First-principles data

formula & system & functional & remark & B 2p character of the added electron's orbital in the geometry-optimised anion [%] & H 1s character of the added electron's orbital in the geometry-optimised anion [%] & B 2s character of the added electron's orbital in the geometry-optimised anion [%] & Br 4p character of the added electron's orbital in the geometry-optimised anion [%] & excess-electron orbital weight outside the occupied free-atom shells (relaxed anion) [%] & RMS radius of the excess-electron orbital in the relaxed anion [Å] \\
\hline
gaseous BMe2Br & name: bromodimethylborane & ωB97M-V//ωB97X-D3(BJ) & the ion is at best metastable & 51 & 13 & 9 & 7 & 17 & 2.2 \\